DFT results

Q: What does PBE-D4 give for SiO2 (ATO, 340 K, 2 bar) (CF4 only)?
A: The heat released on adsorption is 34.7 kJ/mol, the guest diffusion barrier is 0.960 RT and the log10 of the Henry's law constant in mmol/(g bar) is 0.667.